Simulation summary

gaseous Ti(NMe2)3(O2CH), name: tris(dimethylamido)(formato)titanium; ωB97X-D3(BJ); net atomic charge of titanium in the Hirshfeld scheme 0.50 e; Hirshfeld charge of the most electron-rich dimethylamido ligand -0.10 e; highest net Hirshfeld charge of any dimethylamide ligand -0.04 e; Hirshfeld charge on the HCO₂ ligand -0.27 e